Calculated properties

## antiferroelectric PbZrO3, Al_Pb, on the 4h site with 8 O neighbours at a mean 2.73 Å, in the growth that favours it most, with chemical potentials relative to the elements of -4.53 eV for Al and 0 eV for Pb
r2SCAN with HSE06 band edges results
remark: not checked against measurements
E_form at the VBM (q = +1): 0.05 eV
E_form at the VBM (q = -1): 7.69 eV
formation energy with the Fermi level at midgap: 1.97 eV

## single absorbed water molecule in amorphous InGaZnO4 (as H2O or 2 OH), at a site beside a void where it rests at charge 0 as two hydroxyls, with O bonded to Ga at 1.96 Å, Zn at 2.12 Å, In at 2.40 Å, and O bonded to Ga at 1.98 Å, Zn at 1.99 Å
HISS results
remark: a learned potential made the glass; not checked against measurements, and a related check on crystals missed; one site in one model
reaction energy for dissociation of the molecule into two hydroxyls: -0.53 eV

## gas-phase dissociation ZnMe(SiH3)⁺ → Zn(SiH3)⁺ + CH3
ωB97M-V//ωB97X-D3(BJ) results
remark: not checked against measurements
ΔE of dissociation at 0 K: 1.19 eV

## P42/nmc Hf0.5Zr0.5O2 containing 6.25 cation% Y, 6.25 cation% Gd and compensating vacancies on 3.12% of O sites, stress-free, one quasi-random Hf14Zr14Y2Gd2O62 cell
r2SCAN results
remark: the same calculation in r2SCAN+rVV10 missed its lab check; the tetragonal cell is distorted, and is tetragonal only on average; nearer to cubic than to tetragonal
⟨ε^S⟩, static relative permittivity: 31.5
lowest principal low-frequency permittivity at constant strain, electronic plus ionic: 26.4
intermediate principal value of the clamped static dielectric tensor: 31.6
largest principal static dielectric constant at fixed strain: 36.5

## Ti-substituted Pca2₁ HfO2, 6.25% of cation sites, (111) film at +1% biaxial strain, one quasi-random Hf30Ti2O64 cell
r2SCAN+rVV10 results
volume/cation: 33.21 Å3
mean polar off-site displacement of the anion sublattice from fluorite: 0.270 Å
σin-plane, mean (+ tensile, − compressive): 3.2 GPa

## amorphous InGaZnO_x (In/Ga/Zn molar ratio 2/3/1), O atom (bonded to 2 In, 1 Ga and 1 Zn; 3.62 Å from the defect) at an O vacancy holding two H (charge 0; as two H on metals; the missing O was bonded to 2 In, 1 Ga and 1 Zn; nearest metals In at 1.8 Å, Ga at 2.1 Å, Zn at 2.4 Å, In at 2.4 Å and In at 3.4 Å)
LAK on r2SCAN geometries results
remark: such values missed their lab check; a learned potential made the glass
electric quadrupole coupling constant C_Q of the O-17 nucleus: 2.84 MHz

## Si–N bond rupture upon HF attack on the silicon nitride model compound Si(NH2)(OH)2-N(SiH3)2 in aqueous media, 3 further explicit waters, etchant at 1 mol/L, associative path
LC-ωPBE-D3(BJ)/SMD//B3LYP-D4 results
remark: this method missed its lab check; probably overstates the barrier, as another protonated group would leave first; a lower path may exist; ωB97M-V's Si-N barriers are far below those from measured etch rates
ΔG‡(25 °C, largest rise from reactants or any earlier minimum): 73.7 kJ/mol
log10 k (Eyring, per bond, k in s⁻¹, 25 °C, 1 M etchant): -0.1

## gaseous RuS2, name: ruthenium disulfide
binary-encounter-Bethe (BEB) theory on Hartree-Fock orbitals with an ωB97M-V threshold results
remark: not checked against measurements; its ionization threshold is unsure; Hartree-Fock's electronic state may differ from DFT's; a ground state's spin is unsure
total ionization cross section at an incident electron energy of 10 eV: 0.148 Å²
total ionization cross section at an incident electron energy of 12 eV: 1.07 Å²
total ionization cross section at an incident electron energy of 15 eV: 2.80 Å²
total ionization cross section at an incident electron energy of 20 eV: 5.56 Å²
total ionization cross section at an incident electron energy of 30 eV: 8.94 Å²
total ionization cross section at an incident electron energy of 50 eV: 11.3 Å²

## α-quartz SiO2 (P3221), Zr on Si's site next to a vacancy of Si, charge -1, spin 1/2, about C1 symmetry, nucleus: O with 1 O at 1.32 Å and 1 Si at 1.71 Å, 1.32 Å from the atom with the most spin
PBEsol on HSE06 geometries results
isotropic part of the ¹⁷O hyperfine tensor: -12.0 MHz
b(¹⁷O) in A∥ = a + 2b: -55.2 MHz
electric quadrupole interaction constant eQV_zz/h of O-17: -12.7 MHz
net unpaired spin inside the atomic Voronoi polyhedron: 0.316 electrons

## O-site F dopant in amorphous InGaZnO (In/Ga/Zn = 1/2/1), at an O site originally bonded to Ga at 1.82 Å, Ga at 1.85 Å, Ga at 2.09 Å, Fermi level at the conduction band minimum, against ½F2 and ½O2
DD-PBE0 results
remark: a learned potential made the glass; not checked against measurements; one site in one model; the ion has left its site, so it's more like an interstitial near a neutral vacancy
ΔEf (charge -1): -0.55 eV

## hydrogenated amorphous silicon carbonitride (SiCN:H) with 21% H (modelled as Si46N32C26H28), reaction Si-C + NH3 → Si-NH2 + H-C of one molecule with one Si-C bond, at one 1.96 Å bond picked for a low transition state, with the attacked Si bonded to 1 H and 3 C, and the leaving C to 4 Si at angles of 87°, 99° and 117° to the bond, at the transition state
r2SCAN+rVV10 results
remark: the glass is a bond-switching model; other bonds change too; the highest of 2 saddles
attacked-Si Bader charge: 2.72 e
net Bader charge on the departing C: -2.56 e
net Bader charge on the reacting molecule's N: -1.44 e
Bader charge of the transferred hydrogen: 0.47 e

## entrance-channel complex of the gas-phase Ga(CH3)3 + Al(CH3)2Cl → Ga(CH3)2Cl + Al(CH3)3 exchange reaction, singlet
r2SCAN-D4//ωB97X-D3(BJ) results
remark: not checked against measurements
H_rel (298 K, separated reactants as zero): -71.2 kJ/mol

## substitutional Bi on the Se site in freestanding InSe monolayer
r2SCAN+rVV10 results
remark: such values missed their lab check
trap level Et − Ev (1+/0): -0.01 eV
trap depth Ec − Et (1+/0): 2.08 eV
Fermi-level position of the +1/0 charge-state transition, with the vacuum level as zero: -6.28 eV
trap level Et − Ev (0/1-): 0.83 eV
trap depth Ec − Et (0/1-): 1.24 eV
Fermi-level position of the 0/-1 charge-state transition, with the vacuum level as zero: -5.44 eV

## Ag, r2SCAN structure
PBEsol + Boltzmann transport with a constant mean free path results
remark: not checked against measurements
relative resistivity change in a transverse magnetic field (orbital effect, averaged over three axes, B times mean free path of 100 T nm): 0.040 %
relative resistivity change in a transverse magnetic field (orbital effect, averaged over three axes, B times mean free path of 1000 T nm): 2.3 %
orbital LMR at B × MFP = 100 T nm (mean of three axes): 0.082 %
orbital LMR at B × MFP = 1000 T nm (mean of three axes): 4.7 %

## reaction CH3CHNCH3(a) → CH3CNCH3(a) + H(a) on RhSi(011) in the MnP structure with Si termination (axes b < a < c)
r2SCAN+rVV10//rev-vdW-DF2 results
remark: not checked against measurements
reaction energy for separately adsorbed reactants and products: -0.04 eV

## gas-phase reaction e + MoCl2Br → MoCl2 + Br⁺ + 2e
B2GP-PLYP-D3(BJ)//ωB97X-D3(BJ) results
remark: not checked against measurements
thermochemical threshold at 0 K: 15.10 eV